Computed values

hydroxylated monoclinic HfO2(-111) surface (2.3 terminal OH/nm², 2.3 bridging OH/nm²), Cl atom (bonded to Si, and to Hf of the surface; Cl-Si 2.14 Å, Cl-surface Hf 2.99 Å) of intact adsorbed SiCl4, coverage 0.76 per nm²; r2SCAN ΔSCF on r2SCAN+rVV10 geometries (remark: not checked against measurements; at best metastable, as a reacted form is lower); core-level Cl 2p3/2 binding-energy shift (relative to Cl bonded to Si in gaseous SiCl4) -1.79 eV; initial-state part of the Cl 2p3/2 shift (relative to Cl bonded to Si in gaseous SiCl4) -0.34 eV; final-state (screening) part of the Cl 2p3/2 shift (relative to Cl bonded to Si in gaseous SiCl4) -1.45 eV